First-principles data

| formula | system | theory | R_Mn–Mn [Å] | closest Mn-C distance [Å] |
|---|---|---|---|---|
| gaseous Mn2(CO)10⁺ | doublet, cation of: dimanganese decacarbonyl | ωB97X-D3(BJ) | 2.842 | 1.856 |